First-principles data

At the PBE0@PBE level, Ba<sub>3</sub>ZrHf<sub>2</sub>O<sub>9</sub> [P4/mmm] shows a calculated smallest valence-to-conduction band gap at the same k-point of 6.129 eV.

At the GW (G0W0 from PBE) level, Hf<sub>3</sub>SnO<sub>8</sub> [P-4m2] (under an applied pressure of 12 GPa) shows a calculated smallest valence-to-conduction band gap at the same k-point of 4.171 eV.

At the PBEsol+D3 level, Al<sub>6</sub>As<sub>5</sub>Sb [P3m1] (ε<sub>biax</sub> = -0.5% in the (0001) plane) shows a calculated smallest valence-to-conduction band gap at the same k-point of 0.570 eV.

At the LDA level, a two-dimensional structure of SnBiInTe<sub>4</sub> shows a calculated smallest valence-to-conduction band gap at the same k-point of 0.627 eV.